- monoclinic HfO2 [P2_1/c], Nb–N complex (Nb_Hf–N_i), charge -1, spin 1/2, about C1 symmetry, nucleus: Hf with 7 O at 2.03 to 2.86 Å and 1 N at 2.18 Å, 3.53 Å from the atom with the most spin: DD-PBE0 on HSE06 geometries (remark: this charge is never the stable one) net spin on the atom (in its Voronoi cell) 0.008 electrons
- 4H-SiC, Hg replacing Si, 4H polytype, charge -1, spin 1/2, on the hexagonal site of Si, about C1 symmetry, nucleus: Si with 4 C at 1.85 to 1.90 Å, 5.01 Å from the atom with the most spin: HSE net spin on the atom (in its Voronoi cell) 0.013 electrons, net s spin on the atom (in its PAW sphere) -0.002 electrons, net d spin on the atom (in its PAW sphere) 0.009 electrons